## Sr2CuO3 (space group Immm), +1.5% uniaxial strain along [010], other dimensions held
GGA-PBE results
average DOS within approximately ±0.2 eV of the Fermi level: 0.122 states/eV per atom
strain energy per atom: 1.567 meV/atom

## Pt2Ni2Ga3Al3 (space group Pm), +3% biaxial strain in the (001) plane, other dimensions held
DFT-LDA results
average DOS within approximately ±0.2 eV of the Fermi level: 0.241 states/eV per atom

## MnBi (manganese bismuthide) (space group P63/mmc), at 4.5 GPa
DFT-LDA results
average DOS within approximately ±0.2 eV of the Fermi level: 1.351 states/eV per atom
average electron speed at the Fermi level: 2.417 10⁵ m/s
degree of spin polarisation around EF: -54.47 %
largest local spin magnetic moment μ_spin: 2.607 μB
expt.: MnBi (low-temperature phase (LTP), P63/mmc) at ambient pressure: ordered moment = 3.8 μB (for Mn, low temperature, approximate, neutron scattering)

## Cu3Bi2 (space group P-3m1)
GGA-PBEsol results
average DOS within approximately ±0.2 eV of the Fermi level: 0.412 states/eV per atom

## PbSiGe2 (space group P-4m2), +0.5% uniaxial strain along [110]
PW91 results
remark: doubtful
average DOS within approximately ±0.2 eV of the Fermi level: 0.080 states/eV per atom

## ZnGa4 (space group P4/nbm)
WC results
average DOS within approximately ±0.2 eV of the Fermi level: 0.350 states/eV per atom

## HfC (hafnium monocarbide) (space group Fm-3m), on the lattice of TaC
SCAN results
average DOS within approximately ±0.2 eV of the Fermi level: 0.122 states/eV per atom

## Sr4Bi2PN (space group Amm2)
r2SCAN meta-GGA results
remark: doubtful
average DOS within approximately ±0.2 eV of the Fermi level: 0.278 states/eV per atom

## Li6CS (space group P-6m2)
AM05 results
average DOS within approximately ±0.2 eV of the Fermi level: 0.110 states/eV per atom

## ZrMnAuIn (space group P4mm)
GGA-PBE results
average DOS within approximately ±0.2 eV of the Fermi level: 0.772 states/eV per atom
average electron speed at the Fermi level: 3.375 10⁵ m/s
degree of spin polarisation around EF: -46.13 %
largest local spin magnetic moment μ_spin: 3.175 μB

## PtIrSi2 (space group Pmn21)
DFT-LDA results
average DOS within approximately ±0.2 eV of the Fermi level: 0.130 states/eV per atom

## GaVS2Se2 (space group P-6m2)
GGA-PBE results
average DOS within approximately ±0.2 eV of the Fermi level: 0.688 states/eV per atom
degree of spin polarisation around EF: -34.67 %
largest local spin magnetic moment μ_spin: 0.906 μB